r2SCAN+rVV10 predicts that the band of the N-C stretch of CH2 bonded to C and N (mixed with the N-C stretch of CH3 bonded to N; one mode per cell) at the reacting site after the step Si-H* + Hf(NEtMe)4 → Si-NEtMe* + HfH(NEtMe)3 on H–Si(100)(2×1) with one Si–H bond per dimer atom (simulation cell of 1.2 nm²) (remark: the product may have lower forms) has a wave number (harmonic) of 1179 cm⁻¹ and an ω_harm (D in place of H) of 1173 cm⁻¹.

rev-vdW-DF2 predicts that the band of the antisymmetric Si-O stretch of O bonded to two Si (mixed with the rock of CH3 bonded to N; one mode per cell) at the reacting site after the step O-SiMe3* + SiH(NMe2)3 → O-SiH(NMe2)2* + SiMe3(NMe2) (earlier: SiMe3(NMe2) binds at O-H and loses NMe2 as HNMe2) on α-cristobalite SiO2(101) with a single-silanol density of 4.9 nm⁻² (simulation cell of 1.6 nm²) (remark: such values missed their lab check in r2SCAN+rVV10; the product may have lower forms) has a wave number (harmonic) of 1076 cm⁻¹.